CaBeGe [F-43m] by HSE06 → calculated min. direct gap 2.031 eV, directionally averaged hole effective mass (harmonic mean) 0.345 m_0
Ba2Rh2Zn [R-3m] by rMS-RPBEl (remark: doubtful) → near-Fermi-level density of states (DOS, window half-width ≈ 0.2 eV) 0.603 states/eV per atom
BaAg2Si2 [I4/mmm], (110) in-plane biaxial strain of +2% by HISS → frequency of the lowest Γ-point optical mode (negative values denote imaginary frequencies) 65.49 1/cm
ZrRhPdCu [Pmmm] by PET-OMAD-S (machine-learned potential) → arithmetic mean of the Voigt and Reuss shear moduli 79.56 GPa, polycrystalline Young's modulus (Hill) 207.8 GPa, polycrystalline Poisson's ratio ν (Hill average) 0.306, longitudinal sound velocity vl (polycrystalline) 5.268 km s⁻¹, vt (polycrystal) 2.786 km s⁻¹, Debye temperature from elastic constants 378.1 K
ZrCu3 [P6_3/mmc] by PET-MAD-S 1.6 (machine-learned potential) → formation enthalpy -0.1 eV/atom
GeClBr [Pmn2_1] by r2SCAN+rVV10 (remark: without LO-TO splitting) → highest-frequency Γ mode without LO–TO splitting 286 1/cm
Pt5Au [P4/mmm], (001) in-plane biaxial strain of +2.4% by BEEF-vdW → near-Fermi-level density of states (DOS, window half-width ≈ 0.2 eV) 1.521 states/eV per atom, average in-plane stress (tensile positive) 2.251 GPa
CaTiV2O8 [I-4m2] by DD-r2SCANH+SOC → calculated min. direct gap 3.553 eV